{"compound": "Ba3Rh2RuO9(0001) surface", "space_group": "R3m", "system": "terminated by a half layer of O, with Ru beneath and, on the other side, terminated by a half layer of O, with Ba beneath", "method": "r2SCAN", "surface energy γ̄ (mean of top and bottom surfaces) [J/m²]": 1.59, "isotropic part of the mean tensile surface stress [N/m]": 1.0}
{"compound": "Ba2Ir3PdSb4(101) surface", "space_group": "P-4m2", "system": "terminated by a half layer of Ba, with PdSb beneath and, on the other side, terminated by a half layer of Ba, with IrSb beneath", "method": "r2SCAN", "surface energy γ̄ (mean of top and bottom surfaces) [J/m²]": 0.83, "isotropic part of the mean tensile surface stress [N/m]": 1.3}
{"compound": "Ti6NbZn5(021) surface", "space_group": "Cmmm", "system": "terminated by a half layer of Ti, with Zn, Ti and Zn beneath", "method": "r2SCAN", "surface energy γ̄ (mean of top and bottom surfaces) [J/m²]": 2.00, "isotropic part of the mean tensile surface stress [N/m]": 0.7}
{"compound": "Cu2CdGeSe3S(010) surface", "space_group": "Cm", "system": "terminated by a half layer of CuSe, with CuSe beneath and, on the other side, terminated by a half layer of CuSe, with CdGeSeS beneath", "method": "r2SCAN", "surface energy γ̄ (mean of top and bottom surfaces) [J/m²]": 0.53, "isotropic part of the mean tensile surface stress [N/m]": 0.3}
{"compound": "Zr6GaC4", "space_group": "Cmcm", "system": "(021) surface, ending in Zr over C, C and ZrGa and, on the other side, ending in Zr over C, Zr, ZrC, Zr, Zr and ZrC", "method": "r2SCAN", "surface energy γ̄ (mean of top and bottom surfaces) [J/m²]": 2.84, "isotropic part of the mean tensile surface stress [N/m]": 0.3}
{"compound": "Sb17S27(010) surface", "space_group": "P1", "system": "Sb3S3-terminated, with 4 S beneath and, on the other side, Sb-terminated, with S and S beneath", "method": "r²SCAN+rVV10", "surface energy γ̄ (mean of top and bottom surfaces) [J/m²]": 0.25, "isotropic part of the mean tensile surface stress [N/m]": 0.1}
{"compound": "Sb4Te2S(0001) surface", "space_group": "R-3m", "system": "Sb-terminated, with Sb beneath and, on the other side, Te-terminated, with Sb beneath", "method": "r²SCAN+rVV10", "surface energy γ̄ (mean of top and bottom surfaces) [J/m²]": 0.18, "cleavage energy [meV/Å^2]": 22.4, "isotropic part of the mean tensile surface stress [N/m]": 0.6}
{"compound": "B4C(001) surface", "space_group": "Cm", "system": "terminated by 2 B, with 2 B, 2 B and B beneath and, on the other side, terminated by 2 B, with BC beneath", "method": "r2SCAN", "surface energy γ̄ (mean of top and bottom surfaces) [J/m²]": 3.87, "isotropic part of the mean tensile surface stress [N/m]": 1.2}
{"compound": "Y8SiAs4S3(10-11) surface", "space_group": "R-3m", "system": "terminated by a half layer of As2S2, with 4 Y beneath", "method": "r2SCAN", "surface energy γ̄ (mean of top and bottom surfaces) [J/m²]": 1.61, "isotropic part of the mean tensile surface stress [N/m]": -0.5}
{"compound": "K3Ta3O6(BO3)2(11-20) surface", "space_group": "P-62m", "system": "O-terminated, with Ta beneath and, on the other side, O-terminated, with Ta2O2 beneath", "method": "r2SCAN", "surface energy γ̄ (mean of top and bottom surfaces) [J/m²]": 1.54, "isotropic part of the mean tensile surface stress [N/m]": 1.1}
{"compound": "huntite-type YGa3(BO3)4(11-23) surface", "system": "O-terminated, with 2 O and B beneath and, on the other side, O-terminated, with 2 O beneath", "method": "r2SCAN", "surface energy γ̄ (mean of top and bottom surfaces) [J/m²]": 1.11, "energy of occupied surface states above the valence band maximum [eV]": 0.92, "empty surface state depth below EC [eV]": 1.75, "isotropic part of the mean tensile surface stress [N/m]": 1.8}
{"compound": "TiRh4In3(101) surface", "space_group": "I4/mmm", "system": "In-terminated, with Rh and Ti beneath and, on the other side, Rh-terminated, with In beneath", "method": "r2SCAN", "surface energy γ̄ (mean of top and bottom surfaces) [J/m²]": 1.72, "isotropic part of the mean tensile surface stress [N/m]": 2.4}
{"compound": "Fe2MnGe", "space_group": "P4/mmm", "system": "(100) surface, ending in FeMn over FeGe and, on the other side, ending in FeGe over FeMn", "method": "r2SCAN", "surface energy γ̄ (mean of top and bottom surfaces) [J/m²]": 1.93, "isotropic part of the mean tensile surface stress [N/m]": 1.1}
{"compound": "BaPt3Au2(11-21) surface", "space_group": "P6/mmm", "system": "Pt-terminated, with BaPt2Au2 beneath and, on the other side, BaPt2Au2-terminated, with Pt beneath", "method": "r2SCAN", "surface energy γ̄ (mean of top and bottom surfaces) [J/m²]": 1.23, "isotropic part of the mean tensile surface stress [N/m]": 1.8}
{"compound": "Zr2Ta3Ir(0001) surface", "space_group": "P6_3/mmc", "system": "terminated by a half layer of Zr, with Ir beneath and, on the other side, terminated by a half layer of Zr, with 3 Ta beneath", "method": "r2SCAN", "surface energy γ̄ (mean of top and bottom surfaces) [J/m²]": 2.79, "isotropic part of the mean tensile surface stress [N/m]": 2.1}
{"compound": "Zn3Te2Se(13-3) surface", "space_group": "Cc", "system": "terminated by a half layer of Zn, with Zn4Te4Se2 beneath and, on the other side, terminated by a half layer of Zn, with Zn beneath", "method": "r²SCAN+rVV10", "surface energy γ̄ (mean of top and bottom surfaces) [J/m²]": 0.55, "energy of occupied surface states above the valence band maximum [eV]": 0.35, "empty surface state depth below EC [eV]": 0.50, "isotropic part of the mean tensile surface stress [N/m]": 0.4}
{"compound": "AsTeS2(010) surface", "space_group": "P1", "system": "S-terminated, with Te beneath and, on the other side, S-terminated, with AsTe beneath", "method": "r²SCAN+rVV10", "surface energy γ̄ (mean of top and bottom surfaces) [J/m²]": 0.14, "cleavage energy [meV/Å^2]": 17.8, "isotropic part of the mean tensile surface stress [N/m]": -0.2}
{"compound": "Ti2VAl3(001) surface", "space_group": "Cmmm", "system": "Ti2V-terminated, with 3 Al beneath and, on the other side, terminated by 3 Al, with Ti2V beneath", "method": "r2SCAN", "surface energy γ̄ (mean of top and bottom surfaces) [J/m²]": 2.34, "isotropic part of the mean tensile surface stress [N/m]": 1.0}
{"compound": "MgRu2Ga2", "space_group": "P4/mbm", "system": "(110) surface, ending in 2 Mg over Ru and, on the other side, ending in Ru over Ga", "method": "r2SCAN", "surface energy γ̄ (mean of top and bottom surfaces) [J/m²]": 1.89, "isotropic part of the mean tensile surface stress [N/m]": 1.4}
{"compound": "NdRh2B2C", "space_group": "I4/mmm", "system": "(001) surface, ending in NdC over B and, on the other side, ending in B over 2 Rh", "method": "r2SCAN", "surface energy γ̄ (mean of top and bottom surfaces) [J/m²]": 1.95, "isotropic part of the mean tensile surface stress [N/m]": 1.4}
{"compound": "CoSi2(001) surface", "space_group": "Cmce", "system": "terminated by 2 Si, with Si beneath and, on the other side, Si-terminated, with 2 Co beneath", "method": "r2SCAN", "surface energy γ̄ (mean of top and bottom surfaces) [J/m²]": 2.32, "isotropic part of the mean tensile surface stress [N/m]": 0.7}
{"compound": "Hf3NbAl8(01-12) surface", "space_group": "R3m", "system": "terminated by 6 Al, with 2 Hf beneath and, on the other side, HfNb-terminated, with 2 Al beneath", "method": "r2SCAN", "surface energy γ̄ (mean of top and bottom surfaces) [J/m²]": 1.55, "isotropic part of the mean tensile surface stress [N/m]": 2.1}
{"compound": "ordered Hg0.5Cd0.5Te(10-10) surface", "space_group": "P3m1", "system": "terminated by a half layer of HgTe, with CdTe beneath", "method": "r²SCAN+rVV10", "surface energy γ̄ (mean of top and bottom surfaces) [J/m²]": 0.38, "isotropic part of the mean tensile surface stress [N/m]": 0.3}
{"compound": "Hf2Ta2C3(100) surface", "space_group": "C2/m", "system": "C-terminated, with HfTa beneath and, on the other side, HfTa-terminated, with 2 C beneath", "method": "r2SCAN", "surface energy γ̄ (mean of top and bottom surfaces) [J/m²]": 3.24, "isotropic part of the mean tensile surface stress [N/m]": 0.8}